DFT results

formula & theory & remark & thermodynamic threshold energy at 0 K [eV] \\
\hline
the gas-phase dissociative electron attachment e⁻ + AsHPh → AsPh⁻ + H & B2GP-PLYP-D3(BJ)//ωB97X-D3(BJ) & not checked against measurements & 1.59 \\